DFT results

We ran HSE on a carbon-on-silicon antisite defect adjacent to a carbon-on-silicon antisite defect (CSi–CSi) in 3C-silicon carbide (3C polytype, charge +1, spin 1/2, about Cs symmetry, nucleus: C with 1 C at 1.67 Å and 3 Si at 1.92 to 1.93 Å, 2.53 Å from the atom with the most spin) and found that its isotropic ¹³C hyperfine coupling constant is 46.5 MHz, its anisotropic ¹³C HFC A_aniso (A∥ = A_iso + 2A_aniso) is 5.55 MHz, its Voronoi atomic spin population ρ is 0.053 electrons, its s-projected spin magnetization within the atom's PAW sphere is 0.007 electrons and its p-orbital spin population in the atom's PAW sphere is 0.029 electrons. We ran RPBE on rescaled r²SCAN geometries on a free-standing (111) nanofilm (thickness 3.11 nm) of iridium [Fm-3m] (slab of 14 atomic layers, ordered N adlayer (7.8 atoms/nm²) on the top surface) and found that its N(EF) per atom of the conductor is 1.04 states/(eV atom). When a phosphorus interstitial defect (P_i) in Bi3SbTe6 [R-3m] (ordered alloy, under the most favorable growth conditions for the defect, Δμ_P = 0 eV relative to the elemental phase) is calculated with r²SCAN+rVV10 with HSE06 band edges (remark: a lower state may be missing; the defect may not keep this charge in a larger cell; not checked against measurements), the formation energy E_f of the defect with charge +4 for a Fermi level at the top of the valence band is 1.40 eV. We ran r²SCAN+rVV10 on the etch step (*O)SiF3 + H(g) → *O• + SiHF3(g) (H• breaking the last Si-O back bond, from the Si side; once the site has reacted with 1 HF) on geminal-silanol-terminated α-quartz SiO2(0001) (9.7 OH nm⁻²) (in-plane cell area of 1.44 nm²) (remark: so low a frequency is only rough) and found that its lower bound on the magnitude of the TS imaginary frequency is 105 cm-1. We ran r²SCAN on an O vacancy holding one H in amorphous In-Sn-Zn oxide (In:Sn:Zn = 4:1:1) (charge +1, with H bonded to In at 1.83 Å, Zn at 2.19 Å, In at 2.21 Å, and 2.49 Å from the nearest O) (remark: a learned potential made the glass; this method's wavenumbers just missed their lab check) and found that its highest harmonic vibrational frequency of H is 1440 cm-1 and its QTAIM charge of H is -0.44 e. When the V_Si-H complex near the interface of SiO2 on polar 4H-SiC faces (0.7 Å deep in 4H-SiC, interface 1, Si-face (0001) 4H-SiC/SiO2) is calculated with TASK (remark: one site in one model; the passivant doesn't stay bonded at the defect; the defect moves or rebonds away from this site; includes a wider rearrangement of the stack; its depth differs with its charge; the same calculation in HSE06 missed its lab check), the thermodynamic transition level ε(+3/0) relative to the 4H-SiC valence band maximum is 0.42 eV. When the reaction CH3* + H* → CH4(g) (recombinative desorption) at two neighbouring top atoms (Ga-CH3 and Ga-H) on otherwise H-covered Al0.5Ga0.5N(0001) (3/4 of top-layer atoms capped by H, 1.02 nm² supercell) is calculated with HSE06-D3(BJ)//r²SCAN+rVV10 (remark: not checked against measurements; one random arrangement of the alloy), the reaction energy ΔE with the products at infinite separation is 2.28 eV, the energy of reaction to the adsorbed products, without desorption is 2.05 eV and the desorption energy E_des of the gaseous product is 0.22 eV. We ran HSE on a nitrogen interstitial defect (N_i) in stibnite antimony sulfide [Pnma] (remark: a lower state may be missing; a further charge may be stable; this method missed its lab check) and found that its most positive stable charge state is 5 e and its lowest charge state that is stable is -3 e. We ran PBEsol on rescaled r²SCAN geometries on an extra He atom in amorphous Ti37Al27C36 (in one cell, at the most stable site, with nearby atoms Al 1.98, C 2.38, Ti 3.09 Å away, without zero-point energy) (remark: not checked against measurements; a learned potential made the glass) and found that its insertion energy at the most favourable site per atom, with respect to He gas is 1.26 eV. When an O atom (bonded to 4 In; 2.57 Å from the defect) at interstitial H (charge +1; as a hydroxyl; nearest metals In at 2.5 Å, In at 2.7 Å, In at 2.7 Å, In at 2.8 Å and In at 2.9 Å) in amorphous indium-gallium oxide (2:1 In:Ga) is calculated with HSE06 on r²SCAN geometries (remark: such values missed their lab check; a learned potential made the glass), the C_Q(¹⁷O) is 1.82 MHz. We ran HSE06-D3//r²SCAN+rVV10 on the SiH2Cl2/amorphous Al2O3 adsorption system with a bare substrate (coverage 0.90 per nm², reacted: split into SiH2Cl (on O) and Cl (on Al), 1 Si-Cl bond opened) (remark: not checked against measurements; one small patch, and a learned potential made the glass; other products may be lower) and found that its reactive adsorption energy from the gas (negative if exothermic) is -2.64 eV. We ran HSE06 on r²SCAN geometries on Cd-substituted Si3Ge (P-4m2, 2.08% of Si atoms replaced, dopant density 7.5×10²⁰ cm⁻³) (ordered alloy, neutral dopant supercell, mm2 site bonded to 2 Si and 2 Ge, cell not relaxed after doping (undoped r2SCAN lattice), no spin-orbit) (remark: this method missed its lab check; another form is close in energy, and other methods may prefer it) and found that its theoretical bandgap shift upon doping, measured between the host-like band edges is -0.337 eV. When substitutional cobalt on the lanthanum site (CoLa) in hexagonal lanthana [P-3m1] (total magnetic moment 6 μB for q = +2 and 5 μB for q = +1) is calculated with HSE (remark: the same atoms are lower as another defect; the spin is unsure; the host itself traps this carrier about as well), the ε(2+/+) − Ev is 0.61 eV and the Ec − ε(2+/+) is 4.63 eV. When the aqueous cleavage of the Si-N bond of Si(SiH3)2(NH2)-NHSiH3 (a cluster model of silicon-rich nitride) by water (associative route in pure H₂O, 3 explicit waters in addition to the reactants) is calculated with ωB97M-V/SMD//B3LYP-D4 (remark: this method missed its lab check), the G(reactant complex) − G(separated reactants) at 25 °C is 15.9 kJ mol⁻¹, the activation free energy ΔG‡ from the isolated reactants to TS1 at 25 °C (H transfer with formation of the Si-O bond) is 77.8 kJ mol⁻¹, the Gibbs free energy of the first intermediate (adduct) relative to the separated reactants at 25 °C is 5.5 kJ mol⁻¹, the ΔG‡ of TS2 (2 H transfers) measured from the separated reactants at 25 °C is 76.5 kJ mol⁻¹, the relative Gibbs energy of the adduct INT2 (25 °C, separated reactants as zero) is 40.3 kJ mol⁻¹ and the TS3 free energy vs. free reactants (H transfer with Si-N bond rupture, 25 °C) is 58.1 kJ mol⁻¹. We ran ωB97M-V//ωB97X-D3(BJ) on gaseous V(SMe)4⁻ (triplet, anion of: tetrakis(methanethiolato)vanadium) (remark: the singlet is spin-contaminated, so the true gap is probably about twice this) and found that its relative electronic energy of the singlet (triplet = 0) is 0.43 eV. When an O vacancy near the interface of Al2O3 on In0.5Ga0.5As(110) (0.8 Å into the amorphous Al2O3 from interface 2, the lower (110) face of In0.5Ga0.5As against Al2O3, at a site bonded to 2 Al + 1 Ga, Fermi level at the VBM of In0.5Ga0.5As, against O2 molecules) is calculated with HISS (remark: one site in one model; includes a wider rearrangement of the stack; not checked against measurements), the ΔEf, charge state 0 is 6.10 eV and the ΔEf, charge state -1 is 7.01 eV. When the Rh2Si(100) surface [Pnma] (Co2Si-type structure, axes b < a < c, 16.4 Å slab, relaxed in the 1×1 cell, cut between atomic planes 0.72 Å apart, with Rh outermost on both sides, on one of the slab's two faces, for the Rh atom 1.05 Å below the outermost atom) is calculated with r²SCAN, the z − z_bulk (z along the outward surface normal) is -0.32 Å, the lateral displacement relative to the bulk-terminated position is 0.01 Å, the Bader charge is -0.57 e and the d_min(Rh-Si) is 2.402 Å. When the third transition state in the aqueous cleavage of the Ge-Ge bond of Ge(OH)-Ge at a corner of a ten-atom cage cut from germanium and capped with H, as on a (111) face (a cluster model of germanium) by water (3 further explicit waters, in pure water, associative path; at this point: H transfer) is calculated with ωB97M-V/SMD//B3LYP-D4, the IAO net charge q(Ge) of the central atom is 0.89 e and the q_IAO(leaving Ge) is -0.34 e. When the second transition state in the aqueous cleavage of the Si-H bond of Si(SiH3)(OH)2-H (a cluster model of silicon) by OH⁻ with N(CH3)4⁺ (3 further explicit waters, etchant at 1 mol/L, its parts already together, associative path; at this point: Si-H breaks and H transfer) is calculated with B3LYP-D4/C-PCM, the Si–H distance to the leaving group is 2.375 Å and the imag. freq. (abs. value) is 271 cm-1. When Au on Si's site next to interstitial Cr in diamond cubic Si [Fd-3m] (charge +1, spin 1, about C3v symmetry, nucleus: Si with 4 Si at 2.36 Å, 6.1 Å from the atom with the most spin, mean of 6 alike) is calculated with HSE (remark: may be spin-contaminated; the isotropic part lacks core polarization), the ²⁹Si Fermi contact term is 7.98 MHz and the ²⁹Si dipolar hyperfine coupling T (A∥ = a_iso + 2T) is 1.74 MHz. We ran r²SCAN on an N DB with three Ga back bonds near the SiO2/GaN interfaces on the polar faces (1.0 Å into the GaN from interface 2, the N face, (000-1), of GaN against SiO2, total charge +1, reaction: N-H + H on an anion → bare N + H2) (remark: one path at one site in one model; not checked against measurements) and found that its E(initial) − E(neutral DB) − E(H2, gas) − E(hole at GaN VBM) is -4.12 eV. We ran ωB97M-V/C-PCM//B3LYP-D4 on the aqueous-phase H2O2/HF oxidation of the Si–Si bond in a SiH(SiH3)(OH)-SiH3 cluster representing silicon (one-step oxidation mechanism, with 3 additional explicit waters, etchant as a preformed complex at 1 M) (remark: this method missed its lab check) and found that its G(reactant complex) − G(separated reactants) at 25 °C is 19.8 kJ mol⁻¹, its GTS − G_reactants (separated reactants) for making 2 Si-O bonds, breaking Si-Si and O-O and transferring 3 H, at 25 °C is 101.7 kJ mol⁻¹ and its free energy of the product complex with respect to the isolated reactants at 25 °C is -516.7 kJ mol⁻¹. When substitutional nitrogen on the oxygen site adjacent to a copper interstitial defect (N_O–Cu_i) in baddeleyite-type hafnia (charge -1, spin 1/2, on the O site with 4 Hf at a mean 2.20 Å, about C1 symmetry, nucleus: Hf with 7 O at 2.07 to 2.29 Å and 1 Cu at 2.68 Å, 2.68 Å from the atom with the most spin) is calculated with DD-PBE0 on HSE06 geometries (remark: hardly checked against measurements for such a metal; this charge is never the stable one; the orbital term is left out, and may be large; the isotropic part lacks core polarization), the ¹⁷⁷Hf isotropic hyperfine parameter a_iso is 37.7 MHz and the dipolar ¹⁷⁷Hf hyperfine coupling constant T (A∥ = a_iso + 2T) is 8.32 MHz. When a loss peak (mostly the rock of CH3 bonded to N) in the infrared difference spectrum (after less before, reacting groups only, field normal to the surface, 20 cm-1 line width) of the step N-Hf(NH2)(NMe2)2* + NH3 → N-Hf(NH2)2(NMe2)* + HNMe2 (earlier: Hf(NMe2)4 binds at N-H and loses NMe2 as HNMe2, then NH3 replaces the grafted group's NMe2 with NH2, releasing HNMe2) on β-Si3N4(0001) with NH2 and NH coverages of 6.0 and 6.0 nm⁻² (simulation cell of 1.5 nm²) is calculated with r²SCAN+rVV10 (remark: not checked against measurements; the product may have lower forms), the infrared (IR) absorption intensity lost per simulation cell, as for one line of the same height is 13 km/mol.